Formula & Symmetry & Theory & Result \\
\hline
In$_3$BiTe$_2$ & #139 & r2SCAN+rVV10 & density 7.50 g/cm³; energy above competing phases 31 meV/atom; cohesive energy 2.84 eV/atom; states at Fermi level 0.34 per eV per atom \\
Nb$_4$O$_5$ & #137 & r²SCAN & density 7.02 g/cm³; energy above competing phases 15 meV/atom; cohesive energy 6.82 eV/atom \\
chromium titanium fluoride (CrTiF6) & I4/mmm & r2SCAN+U & density 2.86 g/cm³; energy above competing phases 78 meV/atom \\
ordered ZnTe$_{0.25}$S$_{0.75}$ & #215 & r2SCAN+rVV10 & density 4.71 g/cm³; energy above competing phases 55 meV/atom; cohesive energy 3.10 eV/atom \\
Sc$_6$SbSe$_4$ & #63 & r2SCAN+rVV10 & density 5.04 g/cm³; energy above competing phases 44 meV/atom; cohesive energy 5.10 eV/atom; states at Fermi level 0.69 per eV per atom \\
BaTi4O6 & P4/mmm & r²SCAN & density 5.33 g/cm³; energy above competing phases 61 meV/atom; cohesive energy 6.46 eV/atom; states at Fermi level 0.31 per eV per atom \\
BiAgCa & #186 & r2SCAN+rVV10 & density 7.57 g/cm³; energy above competing phases -25 meV/atom; cohesive energy 3.29 eV/atom \\
L12 Rh$_3$Nb & - & r²SCAN & density 11.54 g/cm³; energy above competing phases 7 meV/atom; cohesive energy 6.26 eV/atom; states at Fermi level 0.50 per eV per atom \\
Pd$_3$Mg & #139 & BEEF-vdW & density 8.86 g/cm³; energy above competing phases -6 meV/atom; states at Fermi level 1.00 per eV per atom \\
Ga$_3$Pt$_4$Y$_2$ & #64 & r²SCAN & density 12.10 g/cm³; energy above competing phases 6 meV/atom; cohesive energy 5.49 eV/atom; states at Fermi level 0.45 per eV per atom \\
V$_7$CrLa$_8$O$_{32}$ & #1 & HSE06 & density 5.06 g/cm³; energy above competing phases 25 meV/atom \\
La3Ni2Cu3 & Cmcm & r²SCAN & density 7.11 g/cm³; energy above competing phases 7 meV/atom; cohesive energy 4.32 eV/atom; states at Fermi level 0.67 per eV per atom \\
Al$_2$ZnGeN$_4$ & #31 & r2SCAN+rVV10 & density 4.76 g/cm³; energy above competing phases -3 meV/atom; cohesive energy 5.09 eV/atom \\
MgCa$_2$P$_2$ & #36 & r²SCAN & density 2.35 g/cm³; energy above competing phases -9 meV/atom; cohesive energy 3.78 eV/atom \\
CuHf$_2$Ge$_4$ & #63 & r²SCAN & density 10.03 g/cm³; energy above competing phases -7 meV/atom; cohesive energy 5.04 eV/atom; states at Fermi level 0.26 per eV per atom \\
AlCa$_2$O$_3$Br & #129 & r²SCAN & density 3.74 g/cm³; energy above competing phases 10 meV/atom; cohesive energy 5.60 eV/atom \\